Simulation summary

At the HISS level, Fe at the Hf position in monoclinic HfO<sub>2</sub> (net spin 5 μB at charge +1 and 4 μB at charge 0) (remark: the spin is unsure; a lower electronic state was found; such values missed their lab check) shows a vertical emission energy for radiative capture of an electron by the defect in charge state +1 of 3.92 eV.